Simulation summary

compound & case & theory & remark & result \\
\hline
amorphous indium gallium zinc oxide with an atomic ratio of In:Ga:Zn = 10:1:1 & O atom (bonded to 3 In; 3.19 Å from the defect) at an O vacancy holding one H (charge -1; as H on metal; the missing O was bonded to 3 In and 1 Zn; nearest metals In at 1.7 Å, In at 2.0 Å, In at 2.3 Å, In at 3.5 Å and In at 3.9 Å) & HSE06 on r2SCAN geometries & such values missed their lab check; a learned potential made the glass; it may ionize in a larger cell; metals trap two of the electrons, and in HSE06 such forms are almost never as stable as charge +1 & ¹⁷O NMR quadrupolar coupling parameter C_Q -3.47 MHz \\
rutile titanium(IV) oxide & interstitial hydrogen, charge +1, Cs symmetry, local vibrational mode: the 2nd highest of 2, a bend or wag of H across its bond to O & HSE06 at r2SCAN's lattice & the perfect host has unstable modes in r2SCAN & wave number within the harmonic approximation 1065 cm-1 \\
α-cristobalite SiO2(101) with 2.4 OSiMe3 and 2.4 OH per nm² & reaction O-H* + HfCl4 → O-HfCl3* + HCl (first ligand exchange), 1.63 nm² cell & r2SCAN+rVV10 & - & ZPE contribution to the surface reaction barrier Ea, referenced to the adsorbed reactant -0.14 eV; zero-point correction to ETS, with the separated reactants as the zero of energy -0.10 eV; zero-point energy correction to the adsorption energy before reaction 0.04 eV; difference in zero-point energy between the separated products and the separated reactants (products minus reactants) -0.11 eV \\
a shorted capacitor of polar (Pca21) Hf0.5Zr0.5O2 (001) between W(110) electrodes & 8 cation planes thick, ordered alloy, bcc W strained to fit the film, abrupt single-domain model, polarization counted from cubic fluorite, with 1/6 O removed for each outermost cation at its top interface, polarized toward the top interface & PBEsol with a finer k-mesh on r2SCAN+rVV10 geometries & not checked against measurements; includes any change in the interface's reconstruction & energy relative to the stoichiometric interface (O2 reference at 0 K, uncorrected) 4.52 eV per O removed \\
Si(100)-(2×1), with one OH and one H on each dimer, and every OH on the same side of the row & C atom (bonded to H, O and 2 C) of intact adsorbed AlMe2(OiPr), coverage 0.85 per nm² & r2SCAN+rVV10 & - & d(C–H) 1.10 angstrom; d(C–O) 1.42 angstrom; length of the C–C bond 1.52 angstrom; vertical distance above the highest heavy atom of the adsorbate-free surface 1.8 angstrom \\
a-HfO2 slab with 6.7 surface OH per nm² & reaction O-[C3H9Si]* + Hf(NMe2)4 → O-Hf(NMe2)3* + [C3H9Si]NMe2 (Hf(NMe2)4 = tetrakis(dimethylamido)hafnium) at a full inhibitor layer of chlorotrimethylsilane (bound by SiMe3Cl + H* → SiC3H9* + HCl; 2.5 per nm²), 1.19 nm² supercell & HSE06-D3(BJ)//r2SCAN+rVV10 & not checked against measurements; an unconfirmed saddle; one patch of a glass that a learned potential made; other bonds change too & energy of the transition state with respect to the separated reactants 0.89 eV; transition-state energy relative to the adsorbed state 1.92 eV \\
intermediate of the gas-phase ligand exchange Ir(Me-amd)(CO)2 + BH3 → IrH(CO)2 + BH2N(C(CH3)(NCH3))(CH3) & singlet, with both the old and the new bonds; Me-amd: N,N'-dimethylacetamidinate & r2SCAN-D4//ωB97X-D3(BJ) & not checked against measurements & enthalpy at 298 K with respect to the infinitely separated reactants -237.7 kJ mol⁻¹ \\
SO2Br + Br⁺ + 2e⁻ channel in the electron ionization of gas-phase SO2Br2 & - & r2SCAN-D4//ωB97X-D3(BJ) & not checked against measurements & thermochemical onset at 0 K 13.65 eV \\
Ti(0001) substrate with a pseudomorphic W coating & - & r2SCAN+rVV10 & this method missed its lab check on wetting; the slab's magnetism may be an artefact & energy per atom to add ML 1, referenced to strain-free bulk metal (negative if wetting) 0.90 eV; ΔE per atom for adding monolayer 2 from unstrained bulk metal 0.29 eV; ΔE per atom for adding monolayer 3 from unstrained bulk metal 0.42 eV; surface energy change Δγ at 1 ML, with the film metal referenced to its bulk 1.94 J/m2; monolayer binding energy per adatom, relative to atoms in vacuum, for the first ML (> 0 if bound) 7.45 eV; ΔE_bury per atom (first ML beneath one substrate layer) -0.60 eV \\
bare monoclinic ZrO2(-111) & etch step CF3I(g) → CF3 (on 1 O and 1 Zr) + I (on 2 Zr) (CF3I breaking its C-I bond), 1.33 nm² cell & r2SCAN+rVV10 & - & energy of the highest occupied state of the initial slab, referenced to vacuum -6.88 eV; lowest unoccupied orbital energy of the initial slab on the absolute vacuum scale -2.72 eV; out-of-plane dipole change per cell at the transition state (relative to the surface before reaction, positive outwards) -0.20 e Å \\
amorphous InGaZnO4 surface with OH at an areal density of 6.9 nm⁻² & F atom (bonded to W, and to In of the surface; one of 2 alike) of intact adsorbed WF6, at a coverage of 0.86/nm² & HSE06 ΔSCF on r2SCAN+rVV10 geometries & not checked against measurements; one small patch, and a learned potential made the glass; the surface is metastable, as it has a lower form; a bond of the surface opens & F 1s core-level shift with respect to W-bound F in gaseous WF6 -3.63 eV \\
the aqueous cleavage of the Si-N bond of Si(NH2)2F-N(SiH3)2 (a cluster model of silicon nitride) by water & 3 further explicit waters, in pure water, an alternative to the lowest path found, associative path & LC-ωPBE-D3(BJ)/SMD//B3LYP-D4 & this method missed its lab check; ωB97M-V's Si-N barriers are far below those from measured etch rates & largest free energy barrier at 25 °C measured from the reactants or any preceding minimum 70.5 kJ mol⁻¹ \\